Computed values

1. cubic Na2LiCoH6 (Fm-3m), (110) slab, 7.4 Å thick layer: LDA (remark: doubtful: it includes the strain energy of another functional's geometry) surface energy 0.76 J/m2
2. Pb2SeTe (Pmn21), (100) surface, 4.5 Å film: SevenNet-l3i5 (machine-learned potential) surface energy 0.14 J/m2